Simulation summary

formula & space group & case & experiment & theory & remark & result \\
\hline
Ba2ZnAl7 & P-4m2 & - & - & OFR2 & - & formation energy -0.29 eV per atom \\
CdHgZn$_2$Te$_2$Se$_2$ & No. 8 & - & - & GGA-PBEsol & - & bulk modulus 50 GPa \\
Ag$_2$Al & No. 63 & - & - & r2SCAN+rVV10 & - & volume 16.2 Å³ per atom \\
CdPdAu6 & I4/mmm & - & - & GGA-PBEsol & - & calculated band gap 0.00 eV \\
BaMg$_2$P$_2$O$_8$ & No. 148 & - & - & LDA & - & hole mass (harmonic mean over directions) 2.093 m_e \\
Ni$_2$Al$_3$ & No. 194 & - & - & LDA & - & density of states within about 0.2 eV of the Fermi level 0.449 states/eV per atom \\
Mn4S3Se & Cm & - & - & HISS & not the ground state & largest spin moment on one atom 4.605 μB \\
MoHfTaC$_3$ & No. 44 & - & - & GGA-PBEsol & - & lowest optical phonon at the zone centre (negative if imaginary) 111.8 cm⁻¹ \\
Ba$_4$ZnCuO$_6$ & No. 12 & - & - & HSE06 & - & largest spin moment on one atom 0.612 μB \\
AgAuSn$_8$ & No. 21 & +2% isotropic strain within the (100) plane & - & PET-OMat-S (machine-learned potential) & - & lowest optical phonon at the zone centre (negative if imaginary) 27.92 cm⁻¹ \\
Be$_4$SO$_3$ & No. 38 & - & - & MACE-MPA-0 (machine-learned potential) & - & shear modulus (Hill average) 89.29 GPa; Young's modulus (Hill average) 223.9 GPa; highest zone-centre vibration of the computed cell 809.8 cm⁻¹; energy of mixing from BeO and BeS in the P42/mnm structure 226.9 meV/atom; Poisson's ratio (Hill average) 0.254; longitudinal speed of sound in a polycrystal 9.985 km/s \\
BaAg$_2$Se$_2$ & No. 164 & in the unit cell of SrAg$_2$Se$_2$ & - & PET-OMAD-S (machine-learned potential) & without LO-TO splitting & highest zone-center phonon frequency 180 cm⁻¹ \\
Sc$_2$SeS & No. 194 & - & - & HSE06 & - & lowest optical phonon at the zone centre (negative if imaginary) 103.7 cm⁻¹ \\
rutile germanium dioxide & - & [001]–[110] shear strain: +2.25% & unstrained GeO2 (rutile, P42/mnm): band gap 4.68 eV & HSE06 & doubtful: two programs disagree under PBEsol & calculated band gap 3.82 eV \\
Bi$_4$O$_4$TeS & No. 65 & - & - & LDA & - & calculated band gap 0.21 eV \\
Sn$_3$Pb$_3$Si$_2$ & No. 156 & under biaxial strain of +1% in the (0001) plane, other dimensions fixed & - & MS1 & - & density of states within about 0.2 eV of the Fermi level 0.189 states/eV per atom; energy relative to the unstrained cell 1.612 meV/atom; mean in-plane stress, positive in tension 0.866 GPa \\